DFT results

Q: What does harmonic transition-state theory on rev-vdW-DF2 give for the reaction Rh(CH3C(O)CC(CH3)O)(acac)2* → Rh(acac)2* + CH3C(O)CC(CH3)O* on Al/Rh-terminated RhAl(110) (acac: acetylacetonate) (remark: this method missed its lab check on barriers; the barrier may be too low, as DFT didn't follow the whole path; the barrier may be far too high, as the path may not begin at the reactant's lowest pose; the saddle is mainly another motion than the bond's breaking)?
A: The log10 of the site-normalized backward rate constant in s⁻¹ at unit coverages, 300 °C is 3.5.

Task: estimate the ωB97M-V//ωB97X-D3(BJ) result for the gas-phase dissociation SnMe2(vinyl)⁺ → SnMe2 + C2H3⁺ (remark: not checked against measurements).
Answer: ΔE_diss(0 K) 4.21 eV

Q: What does PBEsol give for Al+P co-substituted Hf0.5Zr0.5O2 with the tetragonal P42/nmc structure (cation-site fractions: 9.38% Al, 9.38% P) (stress-free, one quasi-random Hf13Zr13Al3P3O64 cell) (remark: not checked against measurements; the tetragonal cell is distorted, and is tetragonal only on average)?
A: The calculated band gap (counting any defect levels) is 3.76 eV.

Q: What does r2SCAN-D4//PBE0-D3(BJ) give for the gas-phase reaction Zr(tBu)(OMe)3 → ZrH(OMe)3 + Me2C=CH2 (remark: not checked against measurements)?
A: The 298 K reaction enthalpy is 97.8 kJ mol⁻¹.

Task: estimate the HSE06 ΔSCF on r2SCAN+rVV10 geometries result for a Si atom (in Cl4Si2; bonded to Cl and Si, and to O of the surface) of the adsorbed product of the step O-Si(SiCl3)Cl2* + H → O-Si(SiCl3)Cl* + HCl (earlier: Si2Cl6 binds at O-H and loses Cl as HCl; SiCl3 = trichlorosilyl) on OH-terminated α-cristobalite SiO2(101) bearing 4.9 single Si–OH groups per square nanometer (coverage 0.61 per nm²) (remark: not checked against measurements; the product may have lower forms).
Answer: Si 2p3/2 XPS chemical shift referenced to the Si atom bonded to Si and 3 Cl in the free Si2Cl6 molecule -1.42 eV

Q: What does ωB97X-D3(BJ) give for gaseous Al(tBu)2⁻ (singlet, anion of: bis(tert-butyl)aluminium)?
A: The center–ligand internuclear distance R(Al–C) is 2.115 Å and the C–Al–C valence angle is 106 degrees.

Q: What does HSE06 on r2SCAN geometries give for an O atom (bonded to 1 In, 1 Ga and 1 Zn; 3.21 Å from the defect) at an O vacancy holding one H (charge +1; as H on metal; the missing O was bonded to 2 Ga and 1 Zn; nearest metals Ga at 1.8 Å, Zn at 1.8 Å, Ga at 2.9 Å, Zn at 3.8 Å and Ga at 3.9 Å) in non-crystalline InGaZnO4 (remark: such values missed their lab check; a learned potential made the glass)?
A: The electric quadrupole coupling constant C_Q of the O-17 nucleus is 5.30 MHz.

Q: What does r²SCAN give for an interstitial oxygen atom in fcc Al (in the lowest form on its migration path) (remark: the same calculation in PBEsol missed its lab check)?
A: The isotropic elastic dipole (positive for lattice expansion) is 5.4 eV.